Simulation summary

r2SCAN predicts that hexagonal Hf6FeGa2 (space group P-62m) has a total magnetic moment per atom of 0.00 μB per atom.
r2SCAN predicts that triclinic AgCd15Be8O24 (space group P1) (remark: the magnetic order is undecided) has a total magnetic moment per atom of 0.02 μB per atom.